Calculations on AlInGa2O6 (space group #164) with GGA-PBE yield a calculated band gap of 2.27 eV.